Simulation summary

With r2SCAN meta-GGA, we obtain for Mg3Zn2Se2Te3 (space group Imm2) a lowest optical-branch frequency at the BZ center (negative for an imaginary mode) of 38.31 cm^-1.
With PET-MAD-S 1.6 (machine-learned potential), we obtain for Zn2Pb2AsP2Sb (space group C2) a lowest optical-branch frequency at the BZ center (negative for an imaginary mode) of 52.12 cm^-1.
Calculations on tetragonal Sr₂GeO₄ (space group #139) with r2SCAN meta-GGA yield a lowest optical-branch frequency at the BZ center (negative for an imaginary mode) of 131.9 cm^-1, a mean phonon thermal conductivity κph at a temperature of 300 K of 9.960 W/(m K), a κL (⊥ c, 300 K) of 10.62 W/(m K), a lattice thermal conductivity parallel to c (300 K) of 8.648 W/(m K) and an average lattice thermal conductivity of the isotopically pure crystal at 300 K of 10.02 W/(m K).
Calculations on hexagonal Ni₃InSn₂ (space group #191) (+3% biaxial strain in the (0001) plane) with DFT (PBEsol) yield a lowest optical-branch frequency at the BZ center (negative for an imaginary mode) of 85.26 cm^-1.
With r2SCAN meta-GGA, we obtain for CsKTe (space group R-3m) a lowest optical-branch frequency at the BZ center (negative for an imaginary mode) of 29.95 cm^-1, an average high-frequency dielectric constant of 3.299, a directionally averaged long-wavelength refractive index of 1.816 and a birefringence Δn (ne − no) of -0.012.
With PET-OMat-S (machine-learned potential), we obtain for K2NaLiS2 (space group P-4m2) a lowest optical-branch frequency at the BZ center (negative for an imaginary mode) of 87.80 cm^-1.
Calculations on Rh7Ga (space group Fm-3m) (+1.6% uniaxial strain along [001]) with GFN1-xTB (tight binding) yield a lowest optical-branch frequency at the BZ center (negative for an imaginary mode) of 105.6 cm^-1.
Calculations on tetragonal CaSc₂Se₄ (space group #97) with DFT-LDA yield a lowest optical-branch frequency at the BZ center (negative for an imaginary mode) of 44.56 cm^-1.
Calculations on cubic MnZrF6 (space group Fm-3m) (+1% biaxial strain in the (001) plane, other dimensions held) with HSE06 hybrid DFT yield a lowest optical-branch frequency at the BZ center (negative for an imaginary mode) of 49.59 cm^-1.
Calculations on orthorhombic Y₂RhGe (space group #38) with HSE06 hybrid DFT yield a lowest optical-branch frequency at the BZ center (negative for an imaginary mode) of 74.64 cm^-1.
Calculations on cubic NiSiGe (space group #216) with optB88-vdW yield a lowest optical-branch frequency at the BZ center (negative for an imaginary mode) of 205.8 cm^-1.
With MACE-MPA-0 (machine-learned potential), we obtain for tetragonal CaLa₂Ga₃ (space group #123) a lowest optical-branch frequency at the BZ center (negative for an imaginary mode) of 58.75 cm^-1.
Calculations on tetragonal Y₄LiZn (space group #123) with DFT (PBEsol) yield a lowest optical-branch frequency at the BZ center (negative for an imaginary mode) of 70.74 cm^-1.
With DFT (PBEsol), we obtain for monoclinic MgTiSiO₅ (space group #9) a lowest optical-branch frequency at the BZ center (negative for an imaginary mode) of 77.19 cm^-1, an average high-frequency dielectric constant of 4.260 and a directionally averaged long-wavelength refractive index of 2.064.
With DFT (PBEsol), we obtain for tetragonal NbAuAl₂ (space group #123) (-1% biaxial strain in the (100) plane) a lowest optical-branch frequency at the BZ center (negative for an imaginary mode) of 91.45 cm^-1.
Calculations on NbHfCN (space group R3m) with PET-OMat-S (machine-learned potential) yield a lowest optical-branch frequency at the BZ center (negative for an imaginary mode) of 126.7 cm^-1.